Computed values

Within rVV10, MoSeTe in P-3m1 (remark: without LO-TO splitting) is found to have a highest zone-center phonon of 263 cm-1. NbHfO4 in I41md was studied in PBEsol+DMFT, where its largest lasting moment of a d shell in the paramagnet equals 0.591 μB, its largest instantaneous moment of a d shell equals 1.490 μB and its mass enhancement of the quasiparticles equals 1.704. Cd2Mn2SSe3 in R3m was studied in DFT-PBEsol (remark: not the ground state), where its density of states within about 0.2 eV of the Fermi level equals 0.370 states/eV per atom, its spin polarisation near the Fermi level equals 25.52 % and its largest spin moment on one atom equals 4.265 μB. Within DFT-r2SCAN, Ga3Sr2Ge in Pmm2 is found to have a density of 5.021 g/cm³, a mean distance to the nearest neighbour of 2.777 Å, a lattice constant a of 4.295 Å, a lattice constant b of 4.748 Å, a lattice constant c of 7.412 Å and a mean distance from the Ga site to its 3 nearest neighbours of 2.467 Å. Within DD-RSH-CAM, GaAg2BSSe3 in P1 (+2% biaxial strain in the (001) plane) is found to have a computed smallest direct gap of 2.446 eV. Within DFT-HSE06, BiLuO2 in R-3m is found to have a computed band gap of 0.00 eV. Within BLYP, ordered Sr0.5Ca0.5Br in R-3m (+3% uniaxial strain along [1-100], other dimensions held) is found to have a lowest optical phonon at the zone centre (negative if imaginary) of 12.48 cm⁻¹. Within DFT-PBEsol, Zn3AuCu2 in P4/mmm (remark: without LO-TO splitting) is found to have a highest zone-center phonon of 202 cm-1. Within DFT-PBEsol, Cd2AgCuBa2S5 in Cm is found to have a volume of 22.6 Å³/atom. PdNiCo2Zr8 in P422 was studied in HSE03, where its computed band gap equals 0.00 eV. Ga4Ti2Lu in I4/mmm was studied in DFT (LDA), where its density of states within about 0.4 eV of the Fermi level equals 0.805 states/eV per atom. rhodium aluminide in P4mm was studied in r2SCAN+rVV10, where its density of states within about 0.2 eV of the Fermi level equals 0.510 states/eV per atom. Within DFT-r2SCAN, Zn2SnGeP4 in I-4 (remark: without LO-TO splitting) is found to have a highest zone-center phonon of 375 cm-1. Within DD-r2SCANH, LiRb2AsF6 in Fm-3m is found to have a computed smallest direct gap of 8.602 eV. Within DFT-HSE06, SnZn2Se2S2 in C2 is found to have a volume of 24.6 Å³/atom. Within DFT-HSE06, TaB in Cmcm (+1.6% biaxial strain in the (001) plane, other dimensions held) is found to have a density of states within about 0.2 eV of the Fermi level of 0.196 states/eV per atom, a mean Fermi velocity of 7.027 10⁵ m/s, an energy relative to the unstrained cell of 12.60 meV/atom and a mean in-plane stress, positive in tension of 10.82 GPa.